Calculated properties

According to PBEsol, intermetallic Au2Ag3Cu2 [Cmmm, no. 65] has a minimum optical phonon frequency ω_min at the Γ point (imaginary modes negative) of 35.89 cm-1.

At the HSE06 level, the (100) surface of SrRuIrSi2 (strontium ruthenium iridium silicide) [I-4m2, no. 119] (8.3 Å thick) (remark: doubtful: it includes the strain energy of another functional's geometry) shows a surface formation energy of 1.92 J/m2.

According to PET-OMAD-S+D3(BJ) (machine-learned potential), Sb substituting for Se (site 1 of 2) in Hf5S6Se4 [C2/m] (1 in 12) has an energy of substitution of 2.55 eV.

At the r2SCAN level, the (001) surface of Sc2TaNbGe2 [P-4m2] (14.7 Å film) shows an electronic density of states near the Fermi level (within about 0.2 eV) of 0.836 states/eV per atom.

According to HSE12s, the (10-11) surface of Sc4S (scandium sulfide) [R-3m, no. 166] (11.7 Å thick) has a calculated Eg of 0.00 eV.

At the HSE06 level, a neutral Nb vacancy (VNb) in intermetallic TiNbNi [Ima2, no. 46] (24-atom simulation cell) shows an electronic density of states near the Fermi level (within about 0.4 eV) of 0.762 states/eV per atom.

At the r²SCAN+SOC level, the (11-20) surface of ordered In0.2Ga0.8P0.2Sb0.8 [R3m, no. 160] (6.4 Å thick) shows a calculated Eg of 0.37 eV.

According to HSE06, the (010) surface of AgGa2Al3 [C2/m] (4.3 Å film) (remark: doubtful: it includes the strain energy of another functional's geometry) has a surface formation energy of 0.79 J/m2.

At the r2SCAN level, intermetallic Ta2V4RhNi [Pm, no. 6] shows a V–neighbour distance averaged over the 14 closest atoms of 2.812 Å and a Ta–neighbour distance averaged over the 14 closest atoms of 2.822 Å.

According to r2SCAN, N incorporated on the C sublattice (NC) (site 1 of 2) in Mo2C (molybdenum carbide) [P-31m, no. 162] (site fraction 1/9) has a unit-cell parameter a of 5.207 Å, a c lattice constant of 4.756 Å, an average distance from the dopant site to its 6 nearest neighbors of 2.094 Å and a per-atom volume change ΔV/V0 of -0.255 %.

According to r²SCAN+D3(BJ), P incorporated on the Se sublattice (PSe) (site 2 of 6) in ordered In1.5Al0.5Se3 [Cm, no. 8] (site fraction 1/18) has an energy of substitution of 2.30 eV.

According to HSE06, Mg4ZnSTeSe3 [P1] has a heat of formation of -1.23 eV per atom.

According to PBEsol, a neutral Ta vacancy (VTa) (site 2 of 3) in Ta3Nb2TiC6 (tantalum niobium titanium carbide) [P1, no. 1] (24-atom simulation cell) (remark: doubtful: it relaxed to a cell whose proportions differ from the given one's by over 8%) has an electronic density of states near the Fermi level (within about 0.4 eV) of 0.283 states/eV per atom.

At the r2SCAN level, P incorporated on the Se sublattice (PSe) (next to 3 Cu and 3 Hf) in Cu2HfSe3 (copper hafnium selenide) [P-1, no. 2] (site fraction 1/12) shows an energy of substitution of 0.98 eV.

According to HSE06, the (001) surface of Pt6Ni5P (platinum nickel phosphide) [Immm, no. 71] (5.7 Å thick) has a work function of 4.83 eV.

At the PET-MAD-S 1.6 (machine-learned potential) level, the (10-10) surface of Sb2SiZr6 [P-62m, no. 189] (6.5 Å thick) shows a surface formation energy of 1.53 J/m2.